compound  system  method  remark  mean d(C-Pt) of the bonds to the surface [angstrom]  average Bader partial charge of the largest surface-bound fragment of a molecule [e]  dipole moment change per cell with respect to the uninhibited surface (positive end outward = positive) [e Å]
clean Pt(111)  inhibitor layer of acetylacetone (enol) (bound by Hacac → C5H7O2* + ½ H2), surface cell area 1.67 nm², 0.6 molecules nm⁻²  r2SCAN+rVV10  the first product reacted further  2.12  0.14  0.63